Computed values

CO2 adsorbed on Si-terminated PtSi(011) (axes b < a < c) | optB88-vdW//rev-vdW-DF2 (remark: the same calculation in rev-vdW-DF2 missed its lab check) | surface binding energy of the adsorbate, Eb (negative if bound): -0.52 eV | ΔEf (vs. H₂O(g), CH₄(g), H₂(g)): 1.35 eV
TiZrPb₂O₆ (space group R3m), Cᵢ | HSE06 (remark: a lower state may be missing; this method missed its lab check) | highest stable charge state: 4 e | lowest thermodynamically stable charge state: -2 e
one added water molecule (whole or as two hydroxyls) in amorphous In-Ga oxide (In:Ga = 2:1), at a site beside a void where it rests at charge 0 as two hydroxyls, with O bonded to In at 2.12 Å, In at 2.27 Å, In at 2.50 Å, and O bonded to Ga at 1.99 Å, In at 2.12 Å | HISS (remark: a learned potential made the glass; not checked against measurements, and a related check on crystals missed; one site in one model) | energy difference ΔE (two hydroxyls minus intact molecule): -0.36 eV
supported Pd_3 cluster on bare TiN(100), putative global minimum, unreacted with the surface | r²SCAN+rVV10 (remark: this method missed its lab check) | cohesive energy per atom of the adsorbed cluster, including its bonding to the surface, vs. free atoms (positive = bound): 3.32 eV
Si(110):H (1 H per top Si), etch step (*Si)SiF3 + H2O(g) → *SiH + SiF3(OH)(g) (H2O breaking the last Si-Si back bond; once the site has reacted with 2 HF), 1.25 nm² supercell | HSE06-D3(BJ)//r²SCAN+rVV10 with a CCSD(T) cluster correction (remark: r2SCAN+rVV10 missed its lab check on barriers) | E(TS) − E(adsorbed reactants): 1.23 eV | ETS (relative to separated reactants): 1.08 eV
one indium atom on an unsupported, defect-free monolayer of 1H-MoS₂, at the highest point of the minimum-energy path through the sheet | r²SCAN+rVV10 | atom–sheet distance, measured from the sheet's mid-plane: 1.16 angstrom | Bader charge on the In atom: 0.88 e | Hirshfeld magnetic moment of In: 0.01 μB | spin moment of the whole cell (N↑ − N↓): 1 μB | minimum In–S separation: 2.25 angstrom | minimum In–Mo separation: 2.51 angstrom
gaseous Mo(CO)4(OH2)⁻, anion of: aquatetracarbonylmolybdenum | ωB97M-V//ωB97X-D3(BJ) | multiplicity of the electronic ground state: 2
H₂S adsorption complex on clean Cu(110), molecularly adsorbed at 0.93 per nm² | r²SCAN+rVV10 (remark: this method missed its lab check) | adsorption energy, negative when adsorption is favourable: -0.77 eV
amorphous indium gallium zinc oxide with an atomic ratio of In:Ga:Zn = 1:3:2, Ga atom (bonded to 4 O at 1.85 to 1.87 Å), pristine, quenched model 1 | r2SCAN (remark: such values missed their lab check; a learned potential made the glass) | quadrupole interaction constant C_Q of the ⁷¹Ga nucleus: 22.3 MHz | electric field gradient asymmetry parameter: 0.71
amorphous In-Ga-Zn oxide (In:Ga:Zn = 4:2:3), O atom (bonded to 1 In, 2 Ga and 1 Zn; 2.90 Å from the defect) at an O vacancy holding one H (charge -1; as H on metal; the missing O was bonded to 3 In; nearest metals In at 1.7 Å, In at 2.1 Å, In at 2.3 Å, Ga at 3.0 Å and Zn at 3.1 Å) | r2SCAN (remark: such values missed their lab check; a learned potential made the glass; it may ionize in a larger cell; metals trap two of the electrons, and in HSE06 such forms are almost never as stable as charge +1) | ¹⁷O quadrupolar coupling constant C_Q: 3.18 MHz | electric field gradient asymmetry parameter: 0.31
rock salt AlN with Zn on 18.8% of the cation sites and compensating vacancies on 6.25% of the N sites, stress-free, one quasi-random Al39Zn9N45 cell | r2SCAN (remark: not checked against measurements) | a-axis lattice constant: 4.105 angstrom
amorphous InZnO_x (In/Zn = 5/1), In atom (bonded to 4 O and 1 H; to 5 O without the defect; 2.16 Å from the defect) at an O vacancy holding one H (charge +1; as H on metal; the missing O was bonded to 3 In; nearest metals In at 2.1 Å, In at 2.3 Å, In at 2.5 Å, In at 3.1 Å and In at 3.2 Å) | LAK on r²SCAN geometries (remark: such values missed their lab check, which had only other elements; a learned potential made the glass) | C_Q(¹¹⁵In): 439 MHz